First-principles data

Task: estimate the r2SCAN+rVV10 result for AuAl [P21/m] (+1.5% uniaxial strain along [001]).
Answer: density of states within about 0.2 eV of the Fermi level 0.222 states/eV per atom

Task: estimate the GGA-PBEsol result for L12 PdCu3 [Pm-3m] (-1% uniaxial strain along [111]).
Answer: density of states within about 0.2 eV of the Fermi level 0.373 states/eV per atom, mean Fermi velocity 6.935 10⁵ m/s, energy relative to the unstrained cell 0.890 meV/atom and uniaxial stress, positive in tension -2.252 GPa

Task: estimate the OFR2 result for VRuCoSi3 [Pmm2].
Answer: density of states within about 0.2 eV of the Fermi level 0.522 states/eV per atom

Task: estimate the HSE result for Cr1 Pt6 W1 [P-6m2].
Answer: density of states within about 0.2 eV of the Fermi level 0.564 states/eV per atom, spin polarisation near the Fermi level 23.18 % and largest spin moment on one atom 3.542 μB